{"compound": "amorphous Si0.7Hf0.3O2 on GaN", "method": "r²SCAN with hybrid band edges", "remark": "a learned potential made the glass; this method failed a lab check: barrier for electrons", "ΔEc (Si0.7Hf0.3O2 relative to GaN) [eV]": 3.22}
{"compound": "I4/mmm TiGa3(001) on P-43m Cu3NbS4(100)", "method": "r²SCAN+rVV10 with HSE06 band edges", "remark": "this method failed a lab check: a barrier's change between two metals on one substrate", "n-type Schottky barrier height [eV]": 0.738, "p-type Schottky barrier height [eV]": 1.84}
{"compound": "CdS(10-10) covered by Ru2Si", "method": "r²SCAN with HSE06 band edges", "remark": "this method failed a lab check: a barrier's change between two contacts on one III–V crystal; this method failed a lab check: a barrier's change between two nitrides or other such compounds on Si or Ge", "n-type Schottky barrier height [eV]": 0.103, "p-type Schottky barrier height [eV]": 2.06}
{"compound": "Sb(0001)/CeO2(111) stack", "method": "r²SCAN+rVV10 with HSE06 band edges", "n-type Schottky barrier height [eV]": 0.929}
{"compound": "ML Sb2Te3 contacted by Tl(0001)", "method": "r²SCAN+rVV10 with HSE06 band edges", "remark": "this method failed a lab check: a barrier's change between two contacts, against spectra", "n-type Schottky barrier height [eV]": -0.329, "p-type Schottky barrier height [eV]": 1.06}
{"compound": "orthorhombic RuB2(110)/orthorhombic InPO4(001) contact", "method": "r²SCAN+rVV10 with HSE06 band edges", "remark": "this method failed a lab check: a barrier's change between two metals on one substrate", "n-type Schottky barrier height [eV]": 1.16, "p-type Schottky barrier height [eV]": 3.37}
{"compound": "cubic SrTl(110)/cubic AlP(110) contact", "method": "r²SCAN+rVV10 with HSE06 band edges", "remark": "this method failed a lab check: a barrier's change between two metals on one substrate", "n-type Schottky barrier height [eV]": 0.532, "p-type Schottky barrier height [eV]": 1.73}
{"compound": "Pd(001)/La2SiO5(−101) stack", "method": "r²SCAN+rVV10 with HSE06 band edges", "n-type Schottky barrier height [eV]": 3.33}
{"compound": "rhombohedral Zr3O(0001)/rhombohedral MgAl2Se4(0001) contact", "method": "r²SCAN+rVV10 with HSE06 band edges", "remark": "this method failed a lab check: a barrier's change between two metals on one substrate", "n-type Schottky barrier height [eV]": 0.173, "p-type Schottky barrier height [eV]": 1.79}
{"compound": "hexagonal Mg(10-11)/rhombohedral RbTmS2(10-14) contact", "method": "r²SCAN+rVV10 with HSE06 band edges", "remark": "this method failed a lab check: a barrier's change between two metals on one substrate; 4f levels left out", "n-type Schottky barrier height [eV]": 0.461, "p-type Schottky barrier height [eV]": 2.72}
{"compound": "monoclinic Co2Al9(101)/cubic Cu2O(111) contact", "method": "r²SCAN+rVV10 with HSE06 band edges", "remark": "this method failed a lab check: a barrier's change between two metals on one substrate", "n-type Schottky barrier height [eV]": 0.845, "p-type Schottky barrier height [eV]": 1.11}
{"compound": "cubic Ca(100)/tetragonal BaWO4(001) contact", "method": "r²SCAN+rVV10 with HSE06 band edges", "remark": "this method failed a lab check: a barrier's change between two metals on one substrate", "n-type Schottky barrier height [eV]": 0.652, "p-type Schottky barrier height [eV]": 5.56}
{"compound": "tetragonal TiAlN2(001) [rock salt (100)]/orthorhombic Sc2Se3(111) contact", "method": "r²SCAN+rVV10 with HSE06 band edges", "remark": "this method failed a lab check: a barrier's change between two metals on one substrate", "n-type Schottky barrier height [eV]": 0.136, "p-type Schottky barrier height [eV]": 1.11}
{"compound": "cubic YMg(100)/orthorhombic ZrO2(110) contact", "method": "r²SCAN+rVV10 with HSE06 band edges", "remark": "this method failed a lab check: a barrier's change between two metals on one substrate", "n-type Schottky barrier height [eV]": 0.910, "p-type Schottky barrier height [eV]": 4.59}
{"compound": "cubic MgAu(100)/cubic MgIn2S4(100) contact", "method": "r²SCAN+rVV10 with HSE06 band edges", "remark": "this method failed a lab check: a barrier's change between two metals on one substrate", "n-type Schottky barrier height [eV]": 0.178, "p-type Schottky barrier height [eV]": 2.55}
{"compound": "cubic VRh3(111)/hexagonal MoS2(0001) contact", "method": "r²SCAN+rVV10 with HSE06 band edges", "remark": "this method failed a lab check: a barrier's change between two metals on one substrate", "n-type Schottky barrier height [eV]": 0.518, "p-type Schottky barrier height [eV]": 0.929}
{"compound": "ML SnS contacted by PtTe2", "method": "r²SCAN+rVV10 with HSE06 band edges", "remark": "this method failed a lab check: a barrier's change between two contacts, against spectra", "n-type Schottky barrier height [eV]": 1.15, "p-type Schottky barrier height [eV]": 0.988}
{"compound": "Ga2AsP(001) covered by NbSi2", "method": "r²SCAN with HSE06 band edges", "remark": "this method failed a lab check: a barrier's change between two contacts on one III–V crystal; this method failed a lab check: a barrier's change between two nitrides or other such compounds on Si or Ge", "n-type Schottky barrier height [eV]": 1.15, "p-type Schottky barrier height [eV]": 0.654}
{"compound": "cubic CuAu3(111)/trigonal HfS2(0001) contact", "method": "r²SCAN+rVV10 with HSE06 band edges", "remark": "this method failed a lab check: a barrier's change between two metals on one substrate", "n-type Schottky barrier height [eV]": 0.250, "p-type Schottky barrier height [eV]": 1.60}
{"compound": "tetragonal Ta5Si3(211)/cubic C(100) contact, coincidence cell 2", "method": "r²SCAN+rVV10 with HSE06 band edges", "remark": "this method failed a lab check: a barrier's change between two metals on one substrate", "n-type Schottky barrier height [eV]": 3.94, "p-type Schottky barrier height [eV]": 1.36}
{"compound": "cubic NdB6(111)/trigonal BaZnO2(0001) contact", "method": "r²SCAN+rVV10 with HSE06 band edges", "remark": "this method failed a lab check: a barrier's change between two metals on one substrate; 4f levels left out", "n-type Schottky barrier height [eV]": 0.464, "p-type Schottky barrier height [eV]": 3.52}
{"compound": "P42/mnm RuO2(101) on Pnma BaCO3(100)", "method": "r²SCAN+rVV10 with HSE06 band edges", "remark": "this method failed a lab check: a barrier's change between two metals on one substrate", "n-type Schottky barrier height [eV]": 3.41, "p-type Schottky barrier height [eV]": 2.86}
{"compound": "hexagonal Zr(10-10)/trigonal BaMg2As2(10-11) contact, coincidence cell 3", "method": "r²SCAN+rVV10 with HSE06 band edges", "remark": "this method failed a lab check: a barrier's change between two metals on one substrate", "n-type Schottky barrier height [eV]": 0.133, "p-type Schottky barrier height [eV]": 1.44}
{"compound": "cubic NdSb(100)/orthorhombic Ag2BaSnSe4(001) contact", "method": "r²SCAN+rVV10 with HSE06 band edges", "remark": "this method failed a lab check: a barrier's change between two metals on one substrate; 4f levels left out", "n-type Schottky barrier height [eV]": 0.964, "p-type Schottky barrier height [eV]": -0.0915}